Simulation summary

Calculations on the band of the Ge-H stretch of GeH bonded to three Si (one mode per cell) at the reacting site before the step Cl* + H* → HCl(g) (at two neighbouring top atoms (Ge-Cl and Ge-H)) on H-terminated Si(111) (apart from the reaction site) (1.2 nm² cell) with r²SCAN+rVV10 (remark: not checked against measurements) yield an IR intensity per cell with the field normal to the surface of 16 km/mol.